Calculated properties

1. tetragonal CuAlTiSe4 (space group I-4): SevenNet-l3i5+D3(BJ) (machine-learned potential) lowest zone-centre optic mode frequency (negative when imaginary) 54.27 1/cm
2. hexagonal lead telluride (space group P6_3/mmc), +2% uniaxial strain along [0001], other dimensions held: PBEsol0 theoretical minimum direct band gap 1.155 eV, optical transition energy (median) 3.221 eV; vs experiment: unstrained PbTe (rocksalt, Fm-3m): smallest direct gap 0.32 eV (300 K)
3. tetragonal Sr2Pd3CuBi4 (space group P-4m2), -0.8% uniaxial strain along [100]: DFT-r2SCAN D(E) averaged from about 0.2 eV below to about 0.2 eV above E_F 0.427 states/eV per atom, ΔE vs. the undeformed cell 0.009 meV/atom, uniaxial stress (tension positive) -0.207 GPa
4. CoNi2Pd (space group P4/mmm), -2% biaxial strain in the (001) plane: DFT-PBEsol local orbital moment on the most magnetic species 0.077 μB, ΔE vs. the undeformed cell 7.599 meV/atom, average in-plane stress (tensile positive) -5.652 GPa
5. MnFe8Pt2Ni (space group Pmm2): PET-OMat-S (machine-learned potential) bulk modulus B_0 137 GPa
6. tetragonal Co4RuAl3 (space group P4mm): DFT-PBEsol volume per atom 12.0 Å³/atom
7. orthorhombic cobalt sulfarsenide (space group Pmn2_1): revTPSS (remark: doubtful: it includes the strain energy of another functional's geometry) E_f -0.46 eV atom⁻¹
8. monoclinic Hf3TaS2Te5Se (space group Pm), -1.5% biaxial strain in the (010) plane: DFT-r2SCAN D(E) averaged from about 0.4 eV below to about 0.4 eV above E_F 0.358 states/eV per atom
9. SnSi4C5 (space group P3m1): HSE12 theoretical bandgap 1.79 eV
10. cubic hafnium silicate (space group F-43m): SevenNet-l3i5 (machine-learned potential) lowest zone-centre optic mode frequency (negative when imaginary) 39.31 1/cm
11. rhombohedral Sr2AgO2I (space group R-3m): DFT-r2SCAN bulk modulus B_0 50 GPa
12. orthorhombic aluminum sulfide (space group Imm2): PBE0 theoretical bandgap 3.82 eV; vs experiment: Al2S3 (P61): band gap 4.1 eV
13. hexagonal La3MnAlS7 (space group P6_3), spins alternating (0001) planes: DFT-r2SCAN maximum site-projected spin moment 4.297 μB, energy referenced to the solution from a ferromagnetic initial guess -97.71 meV per Mn atom
14. orthorhombic ThSF2 (space group Pmmn): DFT-PBEsol volume per atom 15.8 Å³/atom
15. EuHCl (space group P4/nmm), +1% uniaxial strain along [110]: DFT-HSE06 theoretical bandgap 1.99 eV
16. CoNiPd2 (space group P-6m2): EAM (force field) arithmetic mean of the Voigt and Reuss shear moduli 50.01 GPa, Hill Young's modulus E_H 136.2 GPa, elastic stiffness constant C11 253.3 GPa, elastic stiffness constant C12 149.8 GPa, elastic stiffness constant C13 108.4 GPa, elastic stiffness constant C33 244.3 GPa
17. AgCu2F4 (space group P-42m), at 1 GPa: r2SCAN+rVV10 net spin moment 0.14 μ_B/atom
18. tetragonal CoPd3 (space group P4/nmm): DFT-HSE06 net spin moment 0.81 μ_B/atom; vs experiment: CoPd3 (phase not stated): saturation moment per atom 0.85 μB (extrapolated to 0 K and infinite field, magnetic induction)
19. Sc3In3SnSe8 (space group R-3m): BEEF-vdW D(E) averaged from about 0.4 eV below to about 0.4 eV above E_F 0.167 states/eV per atom
20. tetragonal NiNbGe2 (space group P4/nmm), no spin: DFT-PBEsol energy with respect to the ferromagnetically initialized state 5.04 meV per Ni atom
21. tetragonal K3Na2AuO2Te (space group P-4m2), +2% biaxial strain in the (001) plane: DFT-PBEsol CBM effective mass 1.10 m₀
22. PdNiAuIn (space group Pmmm): PBEsol+SOC D(E) averaged from about 0.2 eV below to about 0.2 eV above E_F 0.275 states/eV per atom
23. Ba2Bi2O7 (space group C2/m): DFT-r2SCAN CBM effective mass 0.62 m₀
24. tetragonal ZrTiCoSi2 (space group I-4m2): DFT-PBEsol elastic stiffness constant C13 121.3 GPa, elastic stiffness constant C33 256.5 GPa, elastic stiffness constant C44 50.65 GPa, maximum site-projected spin moment 0.581 μB, ν (Hill average) 0.352, longitudinal acoustic velocity (polycrystalline average) 6.318 km/s
25. monoclinic AuAgSi4P4 (space group P2/c): optPBE-vdW D(E) averaged from about 0.4 eV below to about 0.4 eV above E_F 0.191 states/eV per atom
26. InGa6Sb4As3 (space group R3m): PET-OMat-S (machine-learned potential) E_f -0.17 eV atom⁻¹
27. trigonal MgHg2Zn3Te6 (space group P3m1), -1.2% biaxial strain in the (10-10) plane: DFT-PBEsol theoretical bandgap 0.31 eV
28. InAl3As4 (space group P2/c): DFT-r2SCAN (remark: doubtful: it includes the strain energy of another functional's geometry) E_f -0.22 eV atom⁻¹
29. rhombohedral Sn3GeSi10 (space group R3m): PET-MAD-S 1.6 (machine-learned potential) arithmetic mean of the Voigt and Reuss shear moduli 38.74 GPa, Hill Young's modulus E_H 98.46 GPa, elastic stiffness constant C11 129.5 GPa, elastic stiffness constant C12 44.10 GPa, elastic stiffness constant C13 37.82 GPa, elastic stiffness constant C33 146.3 GPa
30. rhombohedral MgCr3VTe8 (space group R3m): optB88-vdW theoretical bandgap 0.00 eV
31. cubic TiRuRhAl (space group F-43m): DFT-PBEsol D(E) averaged from about 0.2 eV below to about 0.2 eV above E_F 0.070 states/eV per atom, arithmetic mean of the Voigt and Reuss shear moduli 128.3 GPa, Hill Young's modulus E_H 324.1 GPa, elastic stiffness constant C11 411.9 GPa, elastic stiffness constant C12 136.1 GPa, elastic stiffness constant C44 122.3 GPa
32. tetragonal Na2PbSiSe4 (space group I-42m): MGGAC strong optical absorption onset E_onset at 10 μm⁻¹ 2.172 eV, optical reflectance for 589 nm light 26.48 %, refractive index at 589 nm 3.111, 589 nm extinction coefficient 0.159, refractive index at 193 nm 1.797, 193 nm extinction coefficient 1.224